{"formula": "rhombohedral LaSb5O12", "sg": "No. 166", "xc": "DFT (r2SCAN)", "distance to the next valence band [eV]": 0.06}
{"formula": "monoclinic Sr2Rh2Ga", "sg": "No. 15", "xc": "DFT (r2SCAN)", "mean Bader basin volume (Sr) [Å³]": 19.7, "mean Bader basin volume (Rh) [Å³]": 27.4, "mean Bader basin volume (Ga) [Å³]": 20.7}
{"formula": "Ni3GaTe2", "sg": "P63/mmc", "xc": "r²SCAN+rVV10", "plasma frequency [eV]": 4.02, "rms Fermi velocity [×10⁵ m/s]": 4.29, "resistivity times mean free path [×10⁻¹⁶ Ω m²]": 14.4, "lowest plasma frequency [eV]": 1.62, "highest plasma frequency [eV]": 4.79, "resistivity times mean free path along best axis [×10⁻¹⁶ Ω m²]": 10.2}
{"formula": "tetragonal LuNiBC", "sg": "No. 129", "xc": "DFT (r2SCAN)", "states at the Fermi level [per eV per atom]": 0.16}